Simulation summary

According to r2SCAN+rVV10, an unsupported ultrathin film of alpha-phase Al2O3 (corundum, R-3c) consisting of 10 cation layers parallel to (01-12) (indices based on a 4.8 × 4.8 × 13.0 Å unit cell, bare surfaces) (remark: not checked against measurements) has a ⟨dM–O⟩ for surface μ_3-O of 1.84 angstrom, an average Bader charge of surface O_3c of -1.65 e, a ⟨dM–O⟩ for surface μ_4-O of 1.93 angstrom and an average Bader charge of surface O_4c of -1.68 e.

According to r2SCAN+rVV10, a free-standing (101) slab of polar orthorhombic (Pca21) HfO2 with 8 cation layers (polar c axis, coverage of 3 H2O per 36 Å² on each face) (remark: not checked against measurements; it may have no barrier to the lower form; only metastable) has an average bond length d_avg of O coordinated to 3 metal atoms at the surface with negative polarization charge of 2.09 angstrom, an average Bader charge of 3-fold cation-coordinated oxygen at the negatively polarized surface of -1.31 e, a mean bond distance to the cation for 1-coordinate OH on the negatively polarised face of 2.06 angstrom, a ⟨q_Bader⟩ for OH coordinated by 1 cation on the negative polar face of -0.67 e, an average M–(μ_2-OH) bond length at the P− surface of 2.15 angstrom and an average Bader charge of OH coordinated to 2 cations on the negatively polarized surface of -0.68 e.

According to r2SCAN+rVV10, a free-standing (101) slab of polar orthorhombic (Pca21) ZrO2 with 8 cation layers (polar c axis, 1×2 supercell, 3 F⁻ adsorbed on the positive surface and as many O replaced by F on the negative surface per 74 Å² cell) (remark: not checked against measurements) has an average bond length d_avg of O coordinated to 3 metal atoms at the surface with negative polarization charge of 2.15 angstrom and an average Bader charge of 3-fold cation-coordinated oxygen at the negatively polarized surface of -1.32 e.

At the r2SCAN+rVV10 level, a free-standing (111) slab of polar orthorhombic (Pca21) Hf0.5Zr0.5O2 with 5 cation layers (3 H2O adsorbed for every 45 Å² of each face, alternately stacked Hf and Zr planes, polar direction parallel to c) (remark: not checked against measurements) shows a mean M–(μ_3-O) bond distance on the face with positive bound charge of 2.12 angstrom, a mean Bader charge of 3-coordinate oxygen at the positively polarised face of -1.32 e, a mean M–(μ_4-O) bond distance on the face with positive bound charge of 2.20 angstrom, a mean Bader charge of 4-coordinate oxygen at the positively polarised face of -1.35 e, a d_avg(OH–cation) for 1-coordinate OH at the positive polar surface of 2.09 angstrom and an average Bader charge of OH coordinated to 1 cation on the positively polarized surface of -0.69 e.

At the r2SCAN+rVV10 level, a free-standing (10-11) film of 8 cation layers cut from hexagonal (P-3m1) La2O3 (indices based on a 3.9 × 3.9 × 6.1 Å unit cell, bare surfaces) (remark: not checked against measurements) shows a ⟨dM–O⟩ for surface μ_3-O of 2.34 angstrom, an average Bader charge of surface O_3c of -1.35 e, a ⟨dM–O⟩ for surface μ_4-O of 2.42 angstrom and an average Bader charge of surface O_4c of -1.34 e.

At the r2SCAN+rVV10 level, a free-standing (110) film of 11 cation layers cut from zinc blende (F-43m) ZnO (indices based on a 4.5 × 4.5 × 4.5 Å unit cell, bare surfaces) (remark: not checked against measurements) shows a ⟨dM–O⟩ for surface μ_3-O of 1.89 angstrom and an average Bader charge of surface O_3c of -1.21 e.

According to r2SCAN+rVV10, a free-standing β-Ga2O3 (-201) slab (C2/m phase) with 6 cation layers (indices based on a 12.2 × 3.0 × 5.8 Å unit cell, bare surfaces) (remark: not checked against measurements) has a ⟨dM–O⟩ for surface μ_3-O of 1.89 angstrom, an average Bader charge of surface O_3c of -1.26 e, a ⟨dM–O⟩ for surface μ_4-O of 2.04 angstrom and an average Bader charge of surface O_4c of -1.31 e.

According to r2SCAN+rVV10, a substrate-free brookite-type TiO2 film ((100) orientation, 6 cation layers) (indices based on a 9.2 × 5.4 × 5.1 Å unit cell, F substituted for 1 O per 28 Å² on each face, 2 F per O removed) (remark: not checked against measurements) has a ⟨dM–O⟩ for surface μ_3-O of 1.95 angstrom and an average Bader charge of surface O_3c of -1.15 e.

According to r2SCAN+rVV10, an unsupported 5-cation-layer slab model of the (111) surface of cubic fluorite CeO2 (Fm-3m) (after adsorption of 3 H2O per 51 Å² on each of the two surfaces) (remark: not checked against measurements; sensitive to the arrangement of H) has a mean cation–O bond length for 3-coordinate O on the lower-vacuum-level side of 2.29 angstrom, a mean Bader charge on O atoms coordinated by 3 cations on the lower-vacuum-level face of -1.15 e, a mean cation–O bond length for 4-coordinate O on the lower-vacuum-level side of 2.35 angstrom, a mean Bader charge on O atoms coordinated by 4 cations on the lower-vacuum-level face of -1.18 e, an average cation–OH bond length for OH coordinated to 1 cation on the lower-vacuum-level face of 2.39 angstrom and a mean QTAIM charge of OH bonded to 1 cation at the surface with the lower vacuum energy level of -0.69 e.